| crystal | system | method | remark | result |
|---|---|---|---|---|
| HfO2 (amorphous, OH coverage 6.7 nm⁻²) | reaction O-TiCl3* + H2O → O-TiCl2(OH)* + HCl (co-reactant's ligand exchange; following O-H* + TiCl4 → O-TiCl3* + HCl; the grafted Ti is bonded to one O and one OH of the surface), slab area 1.19 nm² per cell | r²SCAN+rVV10 | one patch of a glass that a learned potential made | final length of the Ti-O bond formed in the reaction 1.98 Å |
| hydroxylated monoclinic ZrO2(-111) with 2.3 terminal OH, 2.3 bridging OH and 2.3 H2O per nm² | reaction O-H* + Ti(OiPr)4 → O-Ti(OiPr)3* + iPrOH (first ligand exchange), periodic surface cell, 1.33 nm² | r²SCAN+rVV10 | - | Ti–O distance for the bond formed in the reaction, in the product 1.78 Å |